ferroelectric orthorhombic HfO2, Ti-vacancy pair (Ti_Hf–V_Hf) by DFT-HSE06 (remark: Ti_Hf–v_Hf(+2) can rearrange into a lower defect; the host may rearrange around Ti_Hf–v_Hf(+2); Ti_Hf–v_Hf can rearrange into a lower defect; the host may rearrange around Ti_Hf(+2); v_Hf(0) can rearrange into a lower defect; the host may rearrange around v_Hf(0); v_Hf can rearrange into a lower defect) => pairing energy for Fermi level at the host's own trapped hole's level (> 0 is attractive) 0.62 eV